Simulation summary

Task: estimate the r²SCAN result for CaFe12B6 in R-3m.
Answer: density of states at the Fermi energy 0.51 per eV per atom

Task: estimate the r²SCAN result for Al$_4$La$_3$Y in P4/mmm, tetragonal.
Answer: density of states at the Fermi energy 0.29 per eV per atom

Q: What does r²SCAN give for Y2RuGeSi in C2/m?
A: The density of states at the Fermi energy is 0.47 per eV per atom.

Q: What does r²SCAN give for Ni4InSn6 in I-42m?
A: The density of states at the Fermi energy is 0.53 per eV per atom.

Q: What does r²SCAN+rVV10 give for K$_4$Np$_3$Te$_8$V in R$\bar{3}$m, rhombohedral?
A: The density of states at the Fermi energy is 0.38 per eV per atom.

Q: What does r²SCAN give for Mn3NiIr4 in Pmmm?
A: The density of states at the Fermi energy is 0.58 per eV per atom.

Task: estimate the r²SCAN result for MgPdAu6 in Fmmm.
Answer: density of states at the Fermi energy 0.30 per eV per atom

Q: What does r²SCAN give for Y4Cu3Zn in Pmmm?
A: The density of states at the Fermi energy is 0.55 per eV per atom.

Task: estimate the r²SCAN result for As$_3$GePa$_2$ in P$\bar{4}$m2, tetragonal.
Answer: density of states at the Fermi energy 0.53 per eV per atom

Task: estimate the r²SCAN result for Au$_2$La$_8$Pd in C2/m, monoclinic.
Answer: density of states at the Fermi energy 0.85 per eV per atom

Q: What does r²SCAN give for NiPt$_3$Sc$_2$ in Cmmm, orthorhombic?
A: The density of states at the Fermi energy is 0.34 per eV per atom.

Task: estimate the r²SCAN result for Y5IrS4 in I4/mmm.
Answer: density of states at the Fermi energy 0.44 per eV per atom

Q: What does r²SCAN give for MoS$_4$Ti$_2$ in C2/m, monoclinic?
A: The density of states at the Fermi energy is 0.33 per eV per atom.

Task: estimate the r²SCAN result for MgNiRhZr in F$\bar{4}$3m, cubic.
Answer: density of states at the Fermi energy 0.64 per eV per atom

Q: What does r²SCAN give for YFe in Cmcm?
A: The density of states at the Fermi energy is 0.75 per eV per atom.

Task: estimate the r²SCAN result for Nb2VS4 in C2/m.
Answer: density of states at the Fermi energy 0.25 per eV per atom

Q: What does r²SCAN give for Cu$_3$GaSr$_3$ in C2/m, monoclinic?
A: The density of states at the Fermi energy is 0.56 per eV per atom.

Q: What does r²SCAN give for AgHf$_8$Rh$_3$ in P4/mmm, tetragonal?
A: The density of states at the Fermi energy is 0.61 per eV per atom.

Q: What does r²SCAN give for BaLiPt$_2$Sn$_2$ in P$\bar{3}$m1, trigonal?
A: The density of states at the Fermi energy is 0.52 per eV per atom.

Q: What does r²SCAN give for Nb$_3$Si$_4$Y$_2$ in P2$_1$/c, monoclinic?
A: The density of states at the Fermi energy is 0.47 per eV per atom.

Task: estimate the r²SCAN result for Ga$_4$Rh$_2$RuY in R$\bar{3}$m, rhombohedral.
Answer: density of states at the Fermi energy 0.32 per eV per atom

Q: What does r²SCAN+U give for O$_7$Ti$_6$ in P$\bar{1}$, triclinic?
A: The density of states at the Fermi energy is 0.21 per eV per atom.

Q: What does r²SCAN give for InNb$_2$S$_4$ in Imm2, orthorhombic?
A: The density of states at the Fermi energy is 0.36 per eV per atom.

Task: estimate the r²SCAN+rVV10 result for AsSn$_3$ in Pmm2, orthorhombic.
Answer: density of states at the Fermi energy 0.39 per eV per atom